According to r2SCAN+rVV10, KNbO3 perovskite ((110)-oriented film under 0% biaxial strain, space group R3m) (remark: not checked against measurements; one mode may be slightly unstable) has an effective number of neighbours coordinating niobium of 5.4, a maximum niobium offset with respect to its site in the ideal structure of 0.18 Å and a maximum oxygen offset with respect to its site in the ideal structure of 0.01 Å. At the r2SCAN+rVV10 level, RbNbO3 perovskite (stress-free, space group Amm2) (remark: not checked against measurements; the perovskite cell is probably only metastable; one mode may be slightly unstable) shows an effective number of neighbours coordinating niobium of 4.7, a maximum niobium offset with respect to its site in the ideal structure of 0.24 Å and a maximum oxygen offset with respect to its site in the ideal structure of 0.05 Å.